Simulation summary

Crystal & System & Theory & Remark & ⁶⁷Zn quadrupole coupling C_Q (eQV_zz/h) [MHz] \\
\hline
amorphous InGaZnO4 & Zn atom (bonded to 4 O; to 5 O without the defect; 3.46 Å from the defect) at an O vacancy (charge +2; the missing O was bonded to 2 In and 1 Zn; nearest metals In at 2.0 Å, In at 2.1 Å, Zn at 2.8 Å, Zn at 3.5 Å and Ga at 3.6 Å) & LAK on r2SCAN geometries & such values missed their lab check; a learned potential made the glass; includes a lasting rearrangement of the glass & -26.8 \\